PBEsol gives BMg3N3 (space group P4/mmm) (+2.4% shear, axes [110] and [001]) (remark: without LO-TO splitting) a highest optical phonon frequency at Γ of 1740 1/cm. SevenNet-0 (machine-learned potential) predicts that TiPtAl5 (space group P4/mmm) has a frequency of the lowest Γ-point optical mode (negative values denote imaginary frequencies) of 62.55 1/cm.